Calculated properties

crystal & symmetry & method & result & lab value \\
\hline
Ba2Cu(OH)6 & P2_1/c, no. 14 & r²SCAN & elastic tensor component C46 1.6 GPa & - \\
MnPd3Ag & P2_1/m, no. 11 & r²SCAN & plasma frequency 3.93 eV; square root of the mean-square Fermi velocity 5.09 ×10⁵ m/s; electrical resistivity times electron MFP 17.9 ×10⁻¹⁶ Ω m²; ω_p,min 3.48 eV; max. plasma freq. 4.38 eV; resistivity × MFP along the best axis 16.1 ×10⁻¹⁶ Ω m² & - \\
RbRu(HF2)F4 & P1, no. 1 & r²SCAN & hole eff. mass (c direction) 16 m_0 & - \\
Ag3Ni2RhO6 & C2/m, no. 12 & r²SCAN+U & plasma frequency 1.80 eV; square root of the mean-square Fermi velocity 2.02 ×10⁵ m/s; electrical resistivity times electron MFP 32.5 ×10⁻¹⁶ Ω m²; ω_p,min 1.71 eV; max. plasma freq. 1.98 eV; resistivity × MFP along the best axis 27.3 ×10⁻¹⁶ Ω m² & - \\
RuO4 & P-43n, no. 218 & HSE06 & calculated VBM–CBM gap 3.6 eV & - \\
BaSb(PO4)2 & P-3, no. 147 & r²SCAN shifted to the HSE06 gap & static refractive index n(0) 1.84; high-frequency relative permittivity 3.38; optical constant n at 589 nm 1.85; birefringence in the long-wavelength limit 0.089; optical anisotropy Δn (589 nm) 0.063; direct absorption edge (α = 1 μm⁻¹) 1.42 eV & - \\
KMnCl3 & Pnma, no. 62 & r²SCAN+U & largest magnetic moment from the spin density integrated over an atomic sphere 4.44 μB; average spin splitting in the highest 1 eV of occupied states 0.002 eV; average spin splitting within 1 eV above the conduction band minimum 0.00 eV; ΔE (lowest non-altermagnetic order minus lowest altermagnetic order) 0.0 meV per magnetic atom & ordered moment = 4.6 μB (α, for Mn) \\
VCrMn2 & Fm-3m, no. 225 & r²SCAN & ħω_p (intraband, unscreened) 5.04 eV; lowest plasmon energy ħω_pl 15.29 eV; total solar absorptance of an opaque surface 49 %; T_lum (film thickness 10 nm) 20 %; mean imaginary dielectric constant ε₂ due to interband transitions at wavelengths of 800 to 2500 nm 8.1 & - \\